Calculated properties

BLYP gives SrAu₂SnSeS₃ (space group #1) (remark: doubtful: it includes the strain energy of another functional's geometry) a mixing energy relative to SrAu₂SnSe₄ and SrAu₂SnS₄ in the I222 structure of -1.732 meV atom⁻¹.